Computed values

When ordered NbMoSe3.5Te0.5 [P3m1, No. 156] is calculated with PBE+D3(BJ), the DOS within ~0.4 eV of E_F is 0.389 states/eV per atom, the Hill-averaged shear modulus G_H is 30.00 GPa, the VRH-averaged elastic modulus E is 75.65 GPa, the elastic constant C11 is 157.2 GPa, the elastic constant C12 is 43.27 GPa and the elastic constant C13 is 13.57 GPa. When PbSi5C5Sn [P3m1, No. 156] is calculated with PBEsol (remark: doubtful), the DOS within ~0.4 eV of E_F is 0.156 states/eV per atom. We ran PBEsol on CuInO [Cmme, No. 67] and found that its DOS within ~0.4 eV of E_F is 0.169 states/eV per atom. When Ti2ZrN3 [C2/m, No. 12] (ε_biax = +2.4% in the (010) plane, all other strains zero) is calculated with r2SCAN, the DOS within ~0.4 eV of E_F is 0.411 states/eV per atom, the strain energy is 22.33 meV atom⁻¹ and the ⟨σ_∥⟩ (tension positive) is 13.79 GPa. When monoclinic CoSb2 [P21/c] is calculated with r2SCAN, the DOS within ~0.4 eV of E_F is 0.201 states/eV per atom. When LaCoS3 [R3m] (at 4.5 GPa) is calculated with PBE (remark: doubtful), the DOS within ~0.4 eV of E_F is 0.663 states/eV per atom. We ran rev-vdW-DF2 on Ta2Si4C5Ge [P3m1, No. 156] and found that its DOS within ~0.4 eV of E_F is 0.327 states/eV per atom. When Sn5Li13 [P-3m1, No. 164] (uniaxial strain ∥ [1-100]: +1.6%, transverse dimensions constant) is calculated with PBEsol, the DOS within ~0.4 eV of E_F is 0.189 states/eV per atom, the strain energy is 1.099 meV atom⁻¹ and the tension-positive uniaxial stress is 1.225 GPa. When AgCuAl3 [P3m1] (-2.4% biaxial strain in the (0001) plane) is calculated with PBE, the DOS within ~0.4 eV of E_F is 0.278 states/eV per atom. We ran PBE on Au4AgPdSn6 [P3m1] and found that its DOS within ~0.4 eV of E_F is 0.365 states/eV per atom. We ran optB88-vdW on ZrPbTe4 [Cmc21] (on the lattice of ZrGeTe4) and found that its DOS within ~0.4 eV of E_F is 0.239 states/eV per atom. When Ni2FeO4 [Fd-3m, No. 227] is calculated with PBE (remark: doubtful), the DOS within ~0.4 eV of E_F is 0.810 states/eV per atom. When CuCr3N [Pm-3m, No. 221] is calculated with PBEsol, the DOS within ~0.4 eV of E_F is 1.196 states/eV per atom. We ran PBE on Ta5Ge3 [I4/mcm] (+1% uniaxial strain along [110]) and found that its DOS within ~0.4 eV of E_F is 0.388 states/eV per atom, its strain energy is 1.416 meV atom⁻¹ and its tension-positive uniaxial stress is 2.643 GPa. When a two-dimensional structure of LiF2 (keeping the AgF2 lattice) is calculated with BLYP, the DOS within ~0.4 eV of E_F is 0.210 states/eV per atom. We ran PBEsol on CuCo2Te4 [Fd-3m] and found that its DOS within ~0.4 eV of E_F is 0.445 states/eV per atom.